Compound & Case & Method & Remark & Result \\
\hline
Ru(0001), with a full layer of H in fcc hollows & C atom (in C4H9O; bonded to 2 H and 2 C; one of 2 alike) of reacted butanal (turned into C4H9O (with H from the slab, on Ru)), coverage 0.99 per nm² & RPBE ΔSCF on r2SCAN+rVV10 geometries & not checked against measurements; other products may be lower; the hole is probably overscreened in this small cell & core-level C 1s binding-energy shift (relative to C bonded to 2 H and 2 C in gaseous butanal, 1.52 and 1.52 Å from its heavy neighbours, after adding the adsorbate-free surface's work function) -1.27 eV \\
adsorbate-free Mo (110) facet & C atom (in CH3; bonded to 3 H, and to 3 Mo of the surface) of the adsorbed product of the step SiMe3* → SiMe2* + Me* (earlier: SiMe3(NMe2) dissociates at its bond to NMe2), surface coverage 0.89 nm⁻² & RPBE ΔSCF on r2SCAN+rVV10 geometries & not checked against measurements; the product may have lower forms & C 1s core-level shift vs. C bound to 3 H and Si in gas-phase DMATMS after adding the work function of the adsorbate-free surface -0.91 eV \\
a-SiO2 functionalized with OH at 4.1 groups/nm² & C atom (in a molecule with no bond to the surface; bonded to H and 2 C; one of 5 alike) of intact adsorbed aniline, surface coverage 0.69 nm⁻² & HSE06 ΔSCF on r2SCAN+rVV10 geometries & not checked against measurements; one small patch, and a learned potential made the glass; the surface is metastable, as it has a lower form & core-level C 1s binding-energy shift (relative to C bonded to H and 2 C in gaseous aniline, 1.39 and 1.39 Å from its heavy neighbours) -0.11 eV \\
pristine am-InGaZnO4 surface & C atom (in C6H15InN; bonded to 2 H and 2 C) of reacted (3-dimethylaminopropyl)dimethylindium (split into C6H15InN (on O) and CH3 (on In)), surface coverage 0.86 nm⁻² & r2SCAN ΔSCF on r2SCAN+rVV10 geometries & not checked against measurements; one small patch, and a learned potential made the glass; other products may be lower & core-level C 1s binding-energy shift (relative to C bonded to 2 H and 2 C in gaseous InMe2(dmp)) 0.46 eV; initial-state part of the C 1s shift (relative to C bonded to 2 H and 2 C in gaseous InMe2(dmp)) 1.31 eV; final-state (screening) part of the C 1s shift (relative to C bonded to 2 H and 2 C in gaseous InMe2(dmp)) -0.85 eV \\
bare AlN(10-10) & C atom (bonded to 3 H and C) of intact adsorbed acetic acid, coverage 1.08 per nm² & HSE06 ΔSCF on r2SCAN+rVV10 geometries & not checked against measurements; at best metastable, as a reacted form is lower & BE(C 1s) − BE(C 1s, C bonded to 3 H and C in AcOH gas) -2.75 eV \\
clean TiN(100) surface & C atom (bonded to H, C and N, and to Ti of the surface; one of 2 alike) of intact adsorbed pyridine, surface coverage 0.86 nm⁻² & r2SCAN ΔSCF on r2SCAN+rVV10 geometries & not checked against measurements & core-level C 1s binding-energy shift (relative to C bonded to H, N and C in gaseous pyridine, after adding the adsorbate-free surface's work function) -3.55 eV; initial-state part of the C 1s shift (relative to C bonded to H, N and C in gaseous pyridine, after adding the adsorbate-free surface's work function) -0.84 eV; final-state (screening) part of the C 1s shift (relative to C bonded to H, N and C in gaseous pyridine, after adding the adsorbate-free surface's work function) -2.71 eV \\
surface-hydroxylated m-HfO2(-111) (2.3 OH_t and 2.3 OH_br per nm²) & C atom (bonded to H and 2 C; one of 2 alike) of intact adsorbed thiophene, surface coverage 0.76 nm⁻² & HSE06 ΔSCF on r2SCAN+rVV10 geometries & not checked against measurements & core-level C 1s binding-energy shift (relative to C bonded to H and 2 C in gaseous thiophene) -0.47 eV \\
pristine p(2×2)-reconstructed Si(100) with buckled dimers & C atom (bonded to 3 H and N; one of 6 alike) of intact adsorbed ZrCp(NMe2)3, surface coverage 0.85 nm⁻² & HSE06 ΔSCF on r2SCAN+rVV10 geometries & not checked against measurements; partly dissociated, with a bond stretched by over 18% & C 1s BE shift vs. C bonded to 3 H and N in ZrCp(NMe2)3(g) 0.46 eV \\
bare Ir(111) & C atom (in CO; bonded to O, and to Ir of the surface; one of 2 alike) of reacted Mo(CO)6 (split into C4MoO4 (on Ir) and 2 × CO (on Ir)), coverage 0.98 per nm² & RPBE ΔSCF on r2SCAN+rVV10 geometries & not checked against measurements; other products may be lower & C 1s core-level shift (work function of the adsorbate-free surface added) with respect to C bound to O and Mo in gaseous molybdenum hexacarbonyl -1.78 eV \\
clean RuAl(110) surface & C atom (bonded to 3 H and N; one of 4 alike) of intact adsorbed SiMe2(NMe2)2, surface coverage 1.00 nm⁻² & RPBE ΔSCF on r2SCAN+rVV10 geometries & not checked against measurements; the hole is probably overscreened in this small cell & C 1s XPS chemical shift vs. C bonded to 3 H and N in BDMADMS vapor with the adsorbate-free surface's work function added -0.55 eV \\
hydroxylated α-Al2O3(0001) (15.3 bridging OH/nm²) & C atom (in C4H12NSi; bonded to 3 H and C; one of 2 alike) of the adsorbed product of the step O-H* + SiH2(NEt2)2 → O-SiH2(NEt2)* + HNEt2, surface coverage 0.73 nm⁻² & PBEsol ΔSCF on r2SCAN+rVV10 geometries & not checked against measurements; the product may have lower forms & core-level C 1s binding-energy shift (relative to C bonded to 3 H and C in gaseous SiH2(NEt2)2) -0.85 eV \\
clean (-111)-oriented monoclinic ZrO2 surface & C atom (bonded to 2 H, O and C) of intact adsorbed EtOH, surface coverage 0.75 nm⁻² & PBEsol ΔSCF on r2SCAN+rVV10 geometries & not checked against measurements & core-level C 1s binding-energy shift (relative to C bonded to 2 H, O and C in gaseous EtOH) -0.59 eV \\
adsorbate-free W (110) facet & C atom (in C8H13Pt; bonded to H and 2 C) of reacted Pt(MeCp)Me3 (split into C8H13Pt (on W) and CH3 (on W)), surface coverage 0.88 nm⁻² & RPBE ΔSCF on r2SCAN+rVV10 geometries & not checked against measurements; other products may be lower & core-level C 1s binding-energy shift (relative to C bonded to H, 2 C and Pt in gaseous Pt(MeCp)Me3, 1.41, 1.43 and 2.33 Å from its heavy neighbours, after adding the adsorbate-free surface's work function) -1.84 eV \\
bare C54-TiSi2(001) & C atom (bonded to 3 H and C; C-C 1.50 Å) of intact adsorbed acetylacetone (enol), coverage 0.64 per nm² & RPBE ΔSCF on r2SCAN+rVV10 geometries & not checked against measurements; the thin slab distorts; the surface is metastable, as it has a lower form; the hole is probably overscreened in this small cell; a charge-transfer final state, so the main line may lie higher & core-level C 1s binding-energy shift (relative to C bonded to 3 H and C in gaseous Hacac, 1.50 Å from its heavy neighbour, after adding the adsorbate-free surface's work function) -1.43 eV \\
SiO2 on 4H-SiC(11-20) & C atom (bonded to 4 Si at 1.85 to 2.12 Å; 3.0 Å from the defect's centre; 5.2 Å into the 4H-SiC from the interface) at a C vacancy (charge -2; 3.8 Å into the 4H-SiC from the interface) in a stack & r2SCAN ΔSCF on HSE06 geometries & atoms' shifts narrowly missed their lab check; one small model of the interface & C 1s core-level shift relative to the same atom in the defect-free structure -1.40 eV \\